DFT results

TS1 for cleavage of the Si–N bond of Si(NH2)2(OH)–NHSiH3 (silicon nitride cluster model) by aqueous H3PO4 (no further explicit waters, etchant at 1 mol/L, associative path; at this point: Si-O forms and H transfer) was studied in ωB97M-V/SMD//B3LYP-D4, where its Si-N Wiberg bond order (bond to the leaving group) equals 0.84, its intrinsic atomic orbital charge on the central Si equals 1.83 e, its intrinsic atomic orbital charge on the leaving N equals -1.19 e and its Si-O Wiberg bond order (forming bond) equals 0.10. Within r2SCAN-D4//rev-vdW-DF2, gaseous Ag4(C10H17N2)4 in the saturated vapor over solid Ag4(C10H17N2)4 (C10H17N2 has SMILES CC1(C)CC2CC(C)(C)[N-]C2=N1) (molecular crystal, space group Fddd, 2 formula units per primitive cell, an ordered model of a disordered crystal) (remark: the same calculation in rev-vdW-DF2 missed its lab check on differences between like compounds; melting and decomposition are ignored; this method overstates metal-organics' vapor pressures, on average over tenfold) is found to have a mole fraction (at the temperature where the vapor pressure is 1 Torr) of 1. The As vacancy at the As core of the vacancy-type Frank partial dislocation in GaAs (F-43m) (Burgers vector 1/3⟨111⟩, line along ⟨110⟩, fault plane (111), lowest core structure found, one defect per 16.0 Å of line) was studied in HSE06 on r2SCAN geometries (remark: the same calculation in r2SCAN missed its lab check in Si; includes the potential of a charged line, which depends on the cell; may include the metastable core's own relaxation), where its binding energy to the dislocation (positive if they attract, charge +1) equals 2.92 eV and its binding energy to the dislocation (positive if they attract, charge -1) equals 2.84 eV. Within RPBE//rev-vdW-DF2, AlH(acac) on Pt(111) (acac: acetylacetonate) (remark: the same calculation in rev-vdW-DF2 missed its lab check; a pose with a barely broken bond is lower; some starts fell apart, so it may be short-lived) is found to have a formation energy (against Al(s), CH4(g), H2O(g) and H2(g)) of 4.34 eV.